Computed values

formula	symmetry	case	method	remark	electron effective mass [m₀]	measured
CaO6PbZr2	Pmm2, No. 25	under an applied pressure of 2.5 GPa	PBE	doubtful	0.89	-
S4SnTi	P-3m1, No. 164	-	PBE+D3(BJ)	doubtful: the gap is so narrow that the bands may be inverted	0.67	-
AlInO3	R3, No. 146	-	LAK	-	0.30	-
ordered Mg0.5Cd0.25Zn0.25Se	R-3m, No. 166	-	RPBE	-	0.22	-
CsF6GeNa	F-43m, No. 216	-	PBEsol	-	0.64	-
ordered Ga0.875Al0.125N	Cm, No. 8	-	GLLB-SC	-	0.20	-
Li2GeMoO6	R-3	at 4 GPa	r2SCAN	doubtful	1.61	-
Ga4PAs3	P3m1	at 4.5 GPa	TASK	-	0.19	GaP0.25As0.75 (alloy, F-43m): electron mass 0.15 m_e (5.7e+18 carriers per cm³, 300 K, n-type, reflectivity and Faraday rotation)
GeO4Ti	Pmmm, No. 47	ε_[100] = -2%, uniaxial	PW91	-	0.52	-
defect chalcopyrite Ga2Se4Zn	-	+3% biaxial strain parallel to (001)	LDA	-	0.13	-
high quartz (O2Si)	-	+1.5% strain along [1-100], no Poisson relaxation	PBEsol	-	0.52	O2Si (amorphous): electron mass 0.5 m_e (film, tunnelling effective mass, thermally grown thin oxide, Fowler-Nordheim tunnelling)
ordered LuGa0.5Al0.5O3	R3, No. 146	-	PBEsol	-	0.37	-